[rev-vdW-DF2] solid Zn(tmeda)(C3H9SeSi)2 (C3H9SeSi has SMILES C[Si](C)(C)[Se-]), molecular crystal in P21/c with Z = 4 in the primitive cell, ordered approximant of a disordered structure: average zinc–selenium bond length = 2.403 Å, average zinc–nitrogen bond length = 2.177 Å, shortest nonbonded H...H distance between molecules = 2.28 Å, closest approach of selenium and hydrogen atoms in different molecules = 2.91 Å, closest approach of carbon and hydrogen atoms in different molecules = 2.88 Å